First-principles data

[DFT (r2SCAN)] am-InGaZnO4, Ga atom (bonded to 4 O; 3.81 Å from the defect) at an O vacancy holding two H (charge 0; as two H on metals; the missing O was bonded to 1 Ga and 2 Zn; nearest metals Zn at 1.5 Å, Zn at 2.7 Å, Zn at 2.8 Å, Zn at 3.5 Å and Ga at 3.5 Å) (remark: such values missed their lab check; a learned potential made the glass; the structure isn't a minimum in HSE06; includes a lasting rearrangement of the glass): ⁷¹Ga C_Q = 14.2 MHz, asymmetry η_Q of the quadrupole coupling tensor = 0.47